DFT results

| formula | symmetry | theory | net magnetization [μB/atom] |
|---|---|---|---|
| ZnAl2SnO5 | C2/m, #12 | r2SCAN+rVV10 | 0.00 |